DFT (PBEsol) predicts that PbMgS2 (No. 160) (at 1.5 GPa) has a computed band gap of 1.11 eV.

EAM (force field) gives PdPtNi (No. 156) (remark: without LO-TO splitting) a highest-frequency Γ mode without LO–TO splitting of 240 cm^-1.

r2SCAN meta-GGA gives MnZn (No. 221) a magnetic moment of 1.86 μB per atom.

PBE+D3(BJ) gives In2NP (No. 187) a V/N of 24.3 A^3/atom.

LAK predicts that Hf3ZrTi2N6 (No. 6) (+1.5% biaxial strain in the (001) plane) has a near-Fermi-level density of states (DOS, window half-width ≈ 0.4 eV) of 0.362 states/eV per atom.

r2SCAN+D3(BJ) gives BaCu3O4 (Cmmm) (+2% biaxial strain in the (001) plane) a near-Fermi-level density of states (DOS, window half-width ≈ 0.2 eV) of 0.392 states/eV per atom.

r2SCAN meta-GGA gives TaNb2N3 (No. 31) a near-Fermi-level density of states (DOS, window half-width ≈ 0.4 eV) of 0.079 states/eV per atom.

MEAM (force field) gives Co5Cu3 (No. 42) (-1% biaxial strain in the (010) plane) a V/N of 11.4 A^3/atom.

DFT (PBE) predicts that ordered Sc0.25Ga0.5Al0.25N (No. 156) (at 8 GPa) has an a of 3.218 Å, a cell length c of 10.40 Å, a calculated density of 4.762 g/cm3, an avg. NN distance rNN of 1.936 Å, a shortest bond length from Al to its first coordination sphere of 1.865 Å and a maximum first-shell bond length around aluminum of 1.930 Å.

DFT (PBE) gives PtPdNi2Ge4 (No. 6) (+2% biaxial strain in the (001) plane, other dimensions held) a computed band gap of 0.00 eV.

DFT (PBEsol) predicts that NaCrSe2 (No. 166) (+0.75% uniaxial strain along [1-100]) has a cell length c of 20.17 Å, a calculated density of 4.781 g/cm3, an avg. NN distance rNN of 2.637 Å, a shortest bond length from Cr to its first coordination sphere of 2.530 Å, a maximum first-shell bond length around chromium of 2.537 Å and an average lateral strain of -0.204 %. In the lab, unstrained NaCrSe2 (α-NaFeO2 type, R-3m) shows c = 20.48 Å (hexagonal axes).

MACE-MPA-0 (machine-learned potential) gives TaNbS5 (No. 107) a frequency of the lowest Γ-point optical mode (negative values denote imaginary frequencies) of -91.12 cm^-1.